{"compound": "Mn2HfTiO6", "space_group": "R3", "method": "r2SCAN+U", "compression modulus [GPa]": 186}
{"compound": "BaAg2Al2", "space_group": "I4/mmm", "method": "r²SCAN", "compression modulus [GPa]": 49}
{"compound": "Au5Sn2Sb2", "space_group": "C2/m", "method": "r2SCAN+rVV10", "plasma frequency [eV]": 4.71, "root-mean-square Fermi velocity [×10⁵ m/s]": 7.61, "product of electrical resistivity ρ and carrier mean free path λ [×10⁻¹⁶ Ω m²]": 18.0, "ħω_p,min [eV]": 3.66, "maximum plasma energy ħω_p [eV]": 5.20, "ρλ along the most favorable axis [×10⁻¹⁶ Ω m²]": 15.3}
{"compound": "Na4LaSc3Se8", "space_group": "R-3m", "method": "r²SCAN", "E_hull [meV per atom]": 31, "cohesive energy per atom [eV per atom]": 4.39, "ρ [g/cm^3]": 4.23}
{"compound": "KAgZnCl4", "space_group": "P21/m", "method": "r2SCAN+rVV10", "formation energy [eV per atom]": -1.5}
{"compound": "CsCaYBr6", "space_group": "P-31c", "method": "r2SCAN+rVV10", "EFG V_zz (Cs) [×10²¹ V/m²]": -1.95, "(V_xx − V_yy)/V_zz at the Cs site": 0.00, "Cs quadrupolar coupling constant C_Q (absolute value) [MHz]": 0.162, "highest nuclear quadrupole resonance frequency of cesium [MHz]": 0.035, "EFG V_zz (Ca) [×10²¹ V/m²]": -0.022, "(V_xx − V_yy)/V_zz at the Ca site": 0.00}
{"compound": "YNi2Sn", "space_group": "P63/mmc", "method": "r²SCAN", "atomic volume [Å³/atom]": 18}
{"compound": "BaNi4As3", "space_group": "P4/mmm", "method": "r²SCAN", "N(E_F) [per eV per atom]": 0.61}